Calculated properties

BaPdNpS3 (P21/m), 237Np Mössbauer spectrum by r2SCAN → neptunium isomer shift referenced to NpAl₂ 12 mm/s
Mg₅Rh₄Au (P4/mmm) by r2SCAN → formation energy -0.52 eV per atom